DFT results

With r2SCAN+U shifted to the HSE06 gap, we obtain for Na$_4$Y$_3$MoO$_8$ (R$\bar{3}$m, No. 166) a zero-frequency electronic refractive index of 1.93, a high-frequency dielectric constant of 3.73, an index of refraction n for 589 nm light of 1.98, an optical birefringence (λ → ∞) of 0.112, a refractive-index anisotropy at 589 nm of 0.126 and a V$_d$ of 26.